crystal  system  functional  intrinsic atomic orbital (IAO) charge of the Sr atom [e]  net IAO charge of the L-tartrate ligand [e]  average intrinsic atomic orbital (IAO) charge per coordinated water molecule [e]  IAO fragment charge of the hydroxido ligand [e]  most positive H atomic charge (IAO) [e]
[Sr(C4H4O6)(OH)(H2O)5]⁻ anion in water  distorted pentagonal bipyramidal, singlet, ligand bound by 1 carboxyl O, protonated at alcohol O ×2; ligand, in any protonation state: L-tartrate  ωB97M-V/SMD//B3LYP-D4 with no outer waters  1.79  -1.79  -0.03  -0.82  0.425